Calculations on the Ru-Pd-Pt compound RuPdPt6 (space group P4/mmm, #123) with r2SCAN yield a density of states at the Fermi level of 1.40 per eV per atom. With r2SCAN, we obtain for the Nb-Rh-Ga compound NbRhGa (space group P6_3/mmc, #194) a density of states at the Fermi level of 0.44 per eV per atom. With r2SCAN, we obtain for chromium iron rhodium nitride (Cr2FeRhN) (space group Pmm2, #25) a density of states at the Fermi level of 0.61 per eV per atom. Calculations on TaSn2 (space group Fddd) with r2SCAN yield a density of states at the Fermi level of 0.51 per eV per atom.